DFT results

Calculations on the reaction O-InMe2* + H2O → O-InMe(OH)* + CH4 (co-reactant's ligand exchange; following O-H* + InMe3 → O-InMe2* + CH4; the grafted In is bonded to one O and one OH of the surface) on hydroxylated monoclinic HfO2(-111), with 2.3 terminal OH and 2.3 bridging OH per nm² (1.31 nm² cell) with r²SCAN+rVV10 (remark: charges from the smooth valence density) yield a Bader atomic charge on the reacting In centre at the saddle point of 1.57 e, a Bader atomic charge on the reacting C centre at the saddle point of -0.43 e, a Bader atomic charge on the reacting O centre at the saddle point of -1.26 e and a Bader atomic charge on the reacting H centre at the saddle point of 0.42 e.